DFT results

compound & symmetry & system & method & result \\
\hline
Ba2SbVO6 & P4/mmm, No. 123 & alternating spin-up and spin-down (001) planes & DFT (PBE) & crystal density 6.487 g/cm³; ⟨dNN⟩ 2.201 Å \\
6H-GeC & - & starting from P63mc structure 2 & DFT (LDA) & crystal density 6.051 g/cm³; ⟨dNN⟩ 1.960 Å; a-axis length 3.200 Å; lattice constant c 15.72 Å; minimum pair distance r_min around Ge sites 1.960 Å \\